DFT results

1. hafnium sesquioxide (Hf2O3) (C2/m): DFT (PBEsol) N(E) within ~0.2 eV of EF 0.361 states/eV per atom, Hill shear modulus 75.81 GPa, VRH-averaged elastic modulus E 195.6 GPa, Poisson's ratio from the Hill-averaged bulk and shear moduli 0.290, vL (polycrystal) 4.905 km s⁻¹, transverse acoustic velocity vT in polycrystalline form 2.667 km s⁻¹
2. Mg2PdAl (P4/mmm): OFR2 N(E) within ~0.2 eV of EF 0.340 states/eV per atom, average electron speed at the Fermi level 9.094 10⁵ m/s
3. AgLa2Ni2 (Cmmm): WC N(E) within ~0.2 eV of EF 0.787 states/eV per atom
4. CaRh3Sn2 (P6/mmm), with the lattice vectors of CaRh3Ge2: r2SCAN+SOC (remark: doubtful) N(E) within ~0.2 eV of EF 0.243 states/eV per atom
5. O2P2Te (I4/mmm): HSE12 N(E) within ~0.2 eV of EF 0.151 states/eV per atom
6. Sb3Te4 (R-3m), at 1.5 GPa: DFT (LDA) N(E) within ~0.2 eV of EF 0.487 states/eV per atom
7. In5Ni2Zr (I4/mmm): DFT (PBEsol) N(E) within ~0.2 eV of EF 0.369 states/eV per atom
8. In4PdPt3 (Im-3m): DFT (PBEsol) N(E) within ~0.2 eV of EF 0.348 states/eV per atom
9. HfSe3TeZr (Pm): rev-vdW-DF2 N(E) within ~0.2 eV of EF 0.148 states/eV per atom
10. NbWMoTe6 (Cm): optB88-vdW N(E) within ~0.2 eV of EF 0.472 states/eV per atom
11. manganese tetraboride (MnB4) (Immm), +1.5% equibiaxial strain in (001): OFR2 N(E) within ~0.2 eV of EF 0.120 states/eV per atom, spin polarization P close to the Fermi level -22.47 %, maximum site-projected spin moment 0.632 μ_B
12. Te4Zr5 (I4/m), +2% uniaxial deformation along [100]: DFT (r2SCAN) N(E) within ~0.2 eV of EF 0.602 states/eV per atom, energy difference ΔE with respect to the unstrained lattice 2.103 meV/atom, σ (uniaxial, tension positive) 1.302 GPa